| crystal | symmetry | case | theory | calculated Eg^dir [eV] | measured |
|---|---|---|---|---|---|
| CsRbLi4I6 | C2/m | - | SOGGA | 3.503 | - |
| BaTa2O6 (barium metatantalate) | P4/mmm | - | r2SCANh | 3.845 | BaTa2O6 (tetragonal, P4/mbm): band gap 3.8 eV |
| BeO | P42/mnm | - | DD-r2SCANH | 11.34 | BeO (P63mc): band gap 10.6 eV |
| ScGa4AlN6 | P3m1 | - | LC-ωPBE | 8.888 | - |
| BSi2P | I-42d | at 2 GPa | DD-r2SCANH | 0.961 | - |
| YHOSe | P21/m | -4.5% biaxial strain in the (001) plane | PBEsol | 2.277 | - |
| KGaC2O6 | R-3 | on the lattice of KAlC2O6 | HSE12s | 7.281 | - |
| Sb2S2Te | R-3m | +1.5% biaxial strain in the (0001) plane, other dimensions held | r2SCAN+D4 | 0.982 | - |